Computed values

Q: What does r2SCAN+rVV10 on rev-vdW-DF2 geometries give for an ordered monolayer of the thiol C6HF5S (R-SH → RS* + ½ H2, R = pentafluorophenyl) on bare Cu(111) surface (3.64 molecules/nm², 2 per cell) (remark: this kind of calculation missed its lab check; without the metal adatoms that real thiolates bind; such changes were mostly too negative)?
A: The work function difference (coated minus uncoated) is 0.17 eV.